DFT results

[r²SCAN+rVV10] La2O3 glass, reaction La-O + HCl → La-Cl + H-O of one molecule with one La-O bond, reaction at one typical 2.41 Å bond, where the attacked La has 6 O ligands and the departing O binds 4 La at 95°, 98° and 110° to that bond (remark: this method missed its lab check on reaction energies; a learned potential made the glass; other bonds change too; the search is unsure in glasses with a metal; the molecule falls apart with no barrier; the attacked bond doesn't fully break): reaction energy relative to the gas-phase molecule and the pristine glass (negative = exothermic) = -1.70 eV
[optB88-vdW//rev-vdW-DF2] SiH2F(a) → SiH2(a) + F(a) on the Pt(111) facet (remark: not checked against measurements): reaction energy E_rxn, non-interacting separate adsorbates = 1.46 eV
[rev-vdW-DF2] CH3NH* → CH3N* + H* on the Mo/Si-terminated (110) surface of tetragonal MoSi2 (remark: not checked against measurements): reaction energy E_rxn, non-interacting separate adsorbates = -0.40 eV
[r²SCAN+rVV10] GeS2 glass, reaction Ge-S + H2 → Ge-H + H-S of one molecule with one Ge-S bond, scissile bond of 2.14 Å chosen to give a low-energy product, attacked Ge center 3-fold coordinated by S, departing S 2-fold by Ge with a bond angle of 104° (remark: this method missed its lab check on reaction energies; a learned potential made the glass; the attacked bond doesn't fully break): reaction energy relative to the gas-phase molecule and the pristine glass (negative = exothermic) = -0.63 eV
[HSE06-D3(BJ)//r²SCAN+rVV10] Ge(001)-(2×1), bare except at the reaction site, reaction BCl2* → BCl* + Cl* (decomposition of an adsorbed fragment; the group's Cl moves to a surface Ge atom that is three or more bonds from its site, and its B atom bonds to a surface Ge atom that is bonded to its site) at neighbouring atoms of two dimers in one row (Ge-BCl2 and Ge-Cl), slab model with a 2.56 nm² lateral cell (remark: not checked against measurements; other bonds change too): energy of reaction = 0.30 eV
[rev-vdW-DF2] cyclo[CH(SiI3)CHCHCHCH]* → cyclo[CH(SiI2)CHCHCHCH]* + I* step on ZrSi2(021) (Si termination, axes c < a < b) (remark: not checked against measurements): reaction energy E_rxn, non-interacting separate adsorbates = -1.10 eV
[r²SCAN+rVV10//rev-vdW-DF2] bromine loss from adsorbed SiBr2Cl (SiBr2Cl* → SiBrCl* + Br*) on the Si/Ti-terminated C54-TiSi2(131) slab with bulk axes a < b < c (remark: not checked against measurements): reaction energy E_rxn, non-interacting separate adsorbates = -1.37 eV
[rev-vdW-DF2] the reaction CH3NC(CH2)NCH3* → CH3NC(CH2)NCH2* + H* on Al/Cu-terminated θ-CuAl2(101) (remark: not checked against measurements): reaction energy E_rxn, non-interacting separate adsorbates = 0.12 eV
[r²SCAN+rVV10//rev-vdW-DF2] the reaction Ni(EtCp)2* → Ni(cyclo[C(CHCH3)CHCHCHCH])(EtCp)* + H* on Ni/Si-terminated NiSi(010) (axes b < a < c) (remark: this method puts whole depositions too far uphill; an adsorbate's ring lies on the surface, and has nearly left its metal): reaction energy E_rxn, non-interacting separate adsorbates = -1.80 eV
[rev-vdW-DF2//r²SCAN+rVV10] (01-12) face of α-AlF3 after addition of one AlF3 formula unit, ligand transfer F* + Al(CH3)3 → CH3* + AlF(CH3)2, which hands CH3 to the added Al atom (originally bonded to 5 F; already with 2 CH3 in place of as many F), periodic surface cell, 1.92 nm² in area (remark: not checked against measurements; other bonds change too; the product has a lower form): energy of reaction between the separated reactants and the separated products = 1.30 eV, E_des(product) = 2.22 eV
[RPBE//rev-vdW-DF2] CH3CH(CH3)OH* → CH3CH(CH3)O* + H* on Si/Ti-terminated Ti5Si3(0001) (remark: not checked against measurements; the program warned about an electronic state): reaction energy E_rxn, non-interacting separate adsorbates = -2.33 eV
[optB88-vdW//rev-vdW-DF2] decomposition step of surface-bound cyclic C(CH2CH3)(SiCl2)CHCHCHCH to cyclic C(CH2CH3)(SiCl)CHCHCHCH plus adsorbed Cl on Co/Si-terminated CoSi2(110) (remark: not checked against measurements): reaction energy E_rxn, non-interacting separate adsorbates = -0.19 eV
[HSE06-D3(BJ)//r²SCAN+rVV10] InF3(01-12), ligand transfer F* + HCOOH → HCOO* + HF, which hands HCOO to a top In atom (originally bonded to 6 F), 1.17 nm² cell (remark: not checked against measurements; the product has a lower form): energy of reaction between the separated reactants and the separated products = 0.07 eV, E_des(product) = 0.34 eV
[RPBE//r²SCAN+rVV10] bare wurtzite ZnO(10-10), etch step (*Br)2(*O)2(*OH)Zn → the surface without it + ZnBr2(g) (ZnBr2 leaving; once the site has reacted with 2 HBr), 1.34 nm² cell (remark: not checked against measurements): overall reaction energy to the desorbed products = 1.33 eV, E_des(product) = 1.46 eV
[optB88-vdW//rev-vdW-DF2] CH3OH* → CH2OH* + H* on Ru(0001) precovered with 9.8 CO/nm², slab area 1.02 × 10⁻¹⁴ cm² per cell (remark: not checked against measurements): reaction energy E_rxn, non-interacting separate adsorbates = 0.34 eV
[r²SCAN+rVV10] otherwise clean InSb(110), reaction C2H5* + H* → C2H6(g) (recombinative desorption) at two bonded surface atoms (In-C2H5 and Sb-H), 1.80 nm² cell (remark: not checked against measurements): reaction energy ΔEr to the isolated products = -0.70 eV, energy of reaction to the adsorbed products (desorption not included) = -0.97 eV, energy required to desorb the gaseous product = 0.27 eV